Calculated properties

When CdGa2S4 (Fd-3m, no. 227) (constrained to the CdIn2S4 lattice) is calculated with optB88-vdW, the computed smallest direct gap is 0.259 eV. Experiment gives unstrained CdGa2S4 (thiogallate, I-4) a smallest direct gap of 3.25 eV (300 K, forbidden transition, optical).